[r²SCAN+rVV10//rev-vdW-DF2] SiH2OC(CH3)(CHC(CH3)(O))* → SiHOC(CH3)(CHC(CH3)(O))* + H* on Ru(0001) (remark: not checked against measurements): reaction energy with each species adsorbed separately = -0.07 eV
[RPBE//rev-vdW-DF2] elementary step CCHC(O)CHCC* + * → CCCHCO* + CHC* on Mo(110) (remark: not checked against measurements): reaction energy with each species adsorbed separately = -0.52 eV